Simulation summary

[DD-RSH-CAM] zircon-type O4ScV (I41/amd), native vanadium interstitial (remark: further charges may be stable): transition level ε(5+/3+) measured from the VBM = 1.20 eV, transition level ε(5+/3+) measured down from the CBM = 4.44 eV, transition level ε(3+/2+) measured from the VBM = 2.49 eV, transition level ε(3+/2+) measured down from the CBM = 3.15 eV, transition level ε(2+/+) measured from the VBM = 2.85 eV, transition level ε(2+/+) measured down from the CBM = 2.78 eV
[r2SCAN with HSE06 band edges] Pd3Se8Ta2 (Pbam), Br incorporated on the Se sublattice, site 4h at 0.07 0.38 0.5: transition level ε(+/0) measured from the VBM = 0.84 eV, transition level ε(+/0) measured down from the CBM = 0.40 eV
[r2SCAN+rVV10 with HSE06 band edges] CdInSbTe (R3m), Mg incorporated on the In sublattice: transition level ε(0/-) measured from the VBM = 0.03 eV, transition level ε(0/-) measured down from the CBM = 0.78 eV
[hybrid DFT (HSE06)] CdAlSbTe (R3m), Al vacancy (remark: further charges may be stable): transition level ε(+/-) measured from the VBM = 0.71 eV, transition level ε(+/-) measured down from the CBM = 1.07 eV, transition level ε(-/2-) measured from the VBM = 0.72 eV, transition level ε(-/2-) measured down from the CBM = 1.06 eV, transition level ε(2-/3-) measured from the VBM = 1.14 eV, transition level ε(2-/3-) measured down from the CBM = 0.63 eV
[hybrid DFT (HSE06)] MgInAlTe4 (I-4), Mg vacancy (remark: further charges may be stable): transition level ε(-/2-) measured from the VBM = 0.98 eV, transition level ε(-/2-) measured down from the CBM = 1.20 eV
[DD-RSH-CAM] C8H12Br2O4 (P21/c), O vacancy defect, site 4e at 0.12 0.07 0.11: transition level ε(+/0) measured from the VBM = 0.83 eV, transition level ε(+/0) measured down from the CBM = 7.41 eV, transition level ε(0/-) measured from the VBM = 6.41 eV, transition level ε(0/-) measured down from the CBM = 1.83 eV, transition level ε(-/2-) measured from the VBM = 7.53 eV, transition level ε(-/2-) measured down from the CBM = 0.71 eV
[DFT (r2SCAN)] CaF2 (Fm-3m), vacancy–O defect pair (Vac_Ca–O_F) (remark: O_F–v_Ca(+1) can rearrange into a lower defect; the host may rearrange around O_F–v_Ca(+1); the host may rearrange around O_F–v_Ca(-1); O_F–v_Ca can rearrange into a lower defect): transition level ε(+/-) measured from the VBM = 1.36 eV
[hybrid DFT (HSE06)] Ruddlesden-Popper O4SnSr2 (I4/mmm), native Sn interstitial (remark: further charges may be stable): transition level ε(4+/2+) measured from the VBM = 1.89 eV, transition level ε(4+/2+) measured down from the CBM = 2.62 eV, transition level ε(2+/0) measured from the VBM = 3.88 eV, transition level ε(2+/0) measured down from the CBM = 0.63 eV
[r2SCAN with HSE06 band edges] ordered GaSb0.5P0.5 (I-42d), interstitial H: transition level ε(+/-) measured from the VBM = 0.73 eV, transition level ε(+/-) measured down from the CBM = 0.87 eV
[DD-RSH-CAM] Al4CO4 (Cmc21), C vacancy defect (remark: further charges may be stable): transition level ε(2+/+) measured from the VBM = 3.45 eV, transition level ε(2+/+) measured down from the CBM = 3.27 eV, transition level ε(+/0) measured from the VBM = 4.13 eV, transition level ε(+/0) measured down from the CBM = 2.59 eV, transition level ε(0/-) measured from the VBM = 5.59 eV, transition level ε(0/-) measured down from the CBM = 1.13 eV
[hybrid DFT (HSE06)] BaO12Sn4Zn3 (Im-3), Sn-on-Zn antisite defect (remark: further charges may be stable): transition level ε(2+/+) measured from the VBM = 2.93 eV, transition level ε(2+/+) measured down from the CBM = 0.03 eV, transition level ε(+/0) measured from the VBM = 2.95 eV, transition level ε(+/0) measured down from the CBM = 0.00 eV
[r2SCAN with HSE06 band edges] F10KY3 (Fm-3m), O incorporated on the F sublattice, site 32f at 0.39 0.39 0.39: transition level ε(3+/2+) measured from the VBM = 0.34 eV, transition level ε(3+/2+) measured down from the CBM = 8.83 eV, transition level ε(2+/+) measured from the VBM = 1.40 eV, transition level ε(2+/+) measured down from the CBM = 7.76 eV, transition level ε(+/0) measured from the VBM = 1.60 eV, transition level ε(+/0) measured down from the CBM = 7.56 eV
[DD-RSH-CAM] O3SeZn (Pnma), native O interstitial (remark: further charges may be stable): transition level ε(0/2-) measured from the VBM = 3.96 eV, transition level ε(0/2-) measured down from the CBM = 2.37 eV
[r2SCAN with HSE06 band edges] LaZn3As3 (Pnma), As vacancy, site 4c at 0.14 0.25 0.57 (remark: further charges may be stable): transition level ε(+/0) measured from the VBM = 0.44 eV, transition level ε(+/0) measured down from the CBM = 0.01 eV
[DD-RSH-CAM] Na2Se3 (Pnma), Sb on Se's site, site 4c at 0.38 0.25 0.2: transition level ε(+/0) measured from the VBM = 0.45 eV, transition level ε(+/0) measured down from the CBM = 1.34 eV, transition level ε(0/-) measured from the VBM = 1.48 eV, transition level ε(0/-) measured down from the CBM = 0.31 eV
[hybrid DFT (HSE06)] C (Fd-3m), Sn–Si defect pair (Sn_C–Si_C): transition level ε(2+/+) measured from the VBM = 1.18 eV, transition level ε(2+/+) measured down from the CBM = 4.12 eV, transition level ε(+/0) measured from the VBM = 1.39 eV, transition level ε(+/0) measured down from the CBM = 3.91 eV